First-principles data

DyAl (space group Pbcm, No. 57) / r2SCAN / unscreened free-electron (Drude) plasma energy 2.29 eV / minimum Drude plasma frequency over polarization directions 1.59 eV / position of the lowest plasmon resonance 13.92 eV / plasmonic figure of merit −ε′/ε″ at 633 nm 0.15 / absorptance averaged over the solar spectrum in the opaque limit 42 % / visible light transmittance of a 10 nm film 25 %
TiPd4Cu5 (space group P-1, No. 2) / r2SCAN / unscreened free-electron (Drude) plasma energy 3.80 eV / minimum Drude plasma frequency over polarization directions 2.97 eV / plasmonic figure of merit −ε′/ε″ at 633 nm 0.14 / absorptance averaged over the solar spectrum in the opaque limit 35 % / visible light transmittance of a 10 nm film 14 % / hyperbolic bandwidth 0.00 eV
Ta2NbIr (space group P42/mmc) / r2SCAN / unscreened free-electron (Drude) plasma energy 3.97 eV / position of the lowest plasmon resonance 23.05 eV / absorptance averaged over the solar spectrum in the opaque limit 36 % / visible light transmittance of a 10 nm film 11 % / hyperbolic bandwidth 0.00 eV / mean imaginary part of the interband dielectric function from 800 to 2500 nm 56
Sr2IrCuAl4 (space group Amm2) / r2SCAN / unscreened free-electron (Drude) plasma energy 3.71 eV / minimum Drude plasma frequency over polarization directions 3.05 eV / position of the lowest plasmon resonance 13.17 eV / plasmonic figure of merit −ε′/ε″ at 633 nm 0.53 / absorptance averaged over the solar spectrum in the opaque limit 41 % / visible light transmittance of a 10 nm film 43 %
NbIn (space group P2_1/m, No. 11) / r2SCAN / unscreened free-electron (Drude) plasma energy 3.33 eV / minimum Drude plasma frequency over polarization directions 2.61 eV / position of the lowest plasmon resonance 14.87 eV / absorptance averaged over the solar spectrum in the opaque limit 45 % / visible light transmittance of a 10 nm film 19 % / hyperbolic bandwidth 0.00 eV
B2 thorium monoarsenide / r2SCAN / unscreened free-electron (Drude) plasma energy 4.20 eV / position of the lowest plasmon resonance 9.61 eV / absorptance averaged over the solar spectrum in the opaque limit 55 % / visible light transmittance of a 10 nm film 31 % / mean imaginary part of the interband dielectric function from 800 to 2500 nm 12
PuPt5 (space group F-43m, No. 216) / r2SCAN / unscreened free-electron (Drude) plasma energy 3.13 eV / minimum Drude plasma frequency over polarization directions 2.79 eV / plasmonic figure of merit −ε′/ε″ at 633 nm 0.25 / absorptance averaged over the solar spectrum in the opaque limit 34 % / visible light transmittance of a 10 nm film 17 % / mean imaginary part of the interband dielectric function from 800 to 2500 nm 59
Zr3NiPdAuAl3 (space group P-6, No. 174) / r2SCAN / unscreened free-electron (Drude) plasma energy 2.55 eV / minimum Drude plasma frequency over polarization directions 1.68 eV / position of the lowest plasmon resonance 15.70 eV / absorptance averaged over the solar spectrum in the opaque limit 42 % / visible light transmittance of a 10 nm film 22 % / hyperbolic bandwidth 0.00 eV